{"compound": "Y2Ir2O7", "space_group": "Fd-3m", "system": "dilute Ag solute", "method": "r²SCAN", "remark": "it replaces Y", "heat of solution at saturation [eV]": 0.38, "change of volume [Å³ per solute atom]": -0.3}